{"compound": "Cd4SeSTe2", "space_group": "No. 6", "system": "+2.4% biaxial strain in the (001) plane, other dimensions held", "method": "Stillinger-Weber (force field)", "energy difference ΔE with respect to the unstrained lattice [meV/atom]": 11.96, "avg. in-plane stress (+ = tension) [GPa]": 2.572}
{"compound": "NiAs-type BaO", "space_group": "No. 194", "system": "+1% biaxial strain in the (0001) plane, other dimensions held", "method": "GGA-PBE", "energy difference ΔE with respect to the unstrained lattice [meV/atom]": 1.795, "avg. in-plane stress (+ = tension) [GPa]": 1.595}
{"compound": "SnGe4Se5", "space_group": "No. 8", "system": "-3% biaxial strain in the (001) plane", "method": "DFT-LDA", "energy difference ΔE with respect to the unstrained lattice [meV/atom]": 13.36, "avg. in-plane stress (+ = tension) [GPa]": -3.096}
{"compound": "HfTiV2O8", "space_group": "No. 21", "system": "-1.5% biaxial strain in the (010) plane", "method": "CHGNet 0.3.0 (machine-learned potential)", "energy difference ΔE with respect to the unstrained lattice [meV/atom]": 4.040, "avg. in-plane stress (+ = tension) [GPa]": -3.486}
{"compound": "ZrPtS4", "space_group": "P2/m", "system": "-4.5% biaxial strain in the (100) plane, other dimensions held", "method": "PET-OMAD-S+D3(BJ) (machine-learned potential)", "energy difference ΔE with respect to the unstrained lattice [meV/atom]": 40.69, "avg. in-plane stress (+ = tension) [GPa]": -8.723}
{"compound": "In3PAsSb", "space_group": "Cm", "system": "-1.5% uniaxial strain along [100]", "method": "SevenNet-0 (machine-learned potential)", "energy difference ΔE with respect to the unstrained lattice [meV/atom]": 0.964, "uniaxial tensile stress (negative in compression) [GPa]": -0.670}
{"compound": "Sc3In2N5", "space_group": "No. 139", "system": "+0.5% biaxial strain in the (001) plane", "method": "GGA-PBE", "energy difference ΔE with respect to the unstrained lattice [meV/atom]": 0.612, "avg. in-plane stress (+ = tension) [GPa]": 1.604}
{"compound": "GaAlAsSb", "space_group": "No. 160", "system": "-1% uniaxial strain along [0001]", "method": "DFT-LDA", "energy difference ΔE with respect to the unstrained lattice [meV/atom]": 0.979, "uniaxial tensile stress (negative in compression) [GPa]": -1.126}
{"compound": "PtPd3Ni2Si3", "space_group": "No. 38", "system": "+2% uniaxial strain along [001]", "method": "PET-OMAD-S (machine-learned potential)", "energy difference ΔE with respect to the unstrained lattice [meV/atom]": 1.995, "uniaxial tensile stress (negative in compression) [GPa]": 2.508}
{"compound": "orthorhombic CaTiO3", "space_group": "Pnma", "system": "+1% biaxial strain in the (001) plane", "method": "rigid-ion Morse (force field)", "energy difference ΔE with respect to the unstrained lattice [meV/atom]": 2.449, "avg. in-plane stress (+ = tension) [GPa]": 3.437}
{"compound": "cubic Ba2BiTaO6", "space_group": "Fm-3m", "system": "+0.5% biaxial strain in the (110) plane", "method": "PET-OMat-S (machine-learned potential)", "energy difference ΔE with respect to the unstrained lattice [meV/atom]": 0.526, "avg. in-plane stress (+ = tension) [GPa]": 1.009}
{"compound": "BaSrTi2O6", "space_group": "No. 123", "system": "+1.5% biaxial strain in the (100) plane, other dimensions held", "method": "PET-OMat-S (machine-learned potential)", "energy difference ΔE with respect to the unstrained lattice [meV/atom]": 6.580, "avg. in-plane stress (+ = tension) [GPa]": 5.316}
{"compound": "CoNiGe2", "space_group": "Pmn21", "system": "+6.75% shear strain between [001] and [010]", "method": "PET-OMAD-S (machine-learned potential)", "energy difference ΔE with respect to the unstrained lattice [meV/atom]": 19.58, "shear component of the stress tensor [GPa]": 7.264}
{"compound": "GeAsSe", "system": "sheet, -1% uniaxial strain in its plane, at right angles to a shortest lattice vector", "method": "GGA-PBE", "energy difference ΔE with respect to the unstrained lattice [meV/atom]": 0.400, "2D uniaxial stress σ (positive in tension) [N/m]": -0.243}
{"compound": "zinc-blende InSb", "space_group": "No. 216", "system": "+1.2% uniaxial strain along [111]", "method": "GGA-PBE", "energy difference ΔE with respect to the unstrained lattice [meV/atom]": 0.996, "uniaxial tensile stress (negative in compression) [GPa]": 0.745}
{"compound": "TaNb2W3C5", "space_group": "No. 8", "system": "+2% biaxial strain in the (010) plane", "method": "MACE-MPA-0 (machine-learned potential)", "energy difference ΔE with respect to the unstrained lattice [meV/atom]": 12.08, "avg. in-plane stress (+ = tension) [GPa]": 7.913}